Computed values

Task: estimate the DFT (PBEsol) result for tetragonal BaMgCu(1 0 0) in P4/nmm, tetragonal (8.7 Å thick layer).
Answer: workfunction 2.91 eV